Calculated properties

YC (yttrium monocarbide) (Cmcm) was studied in HISS, where its volume per atom equals 16.0 Å³/atom.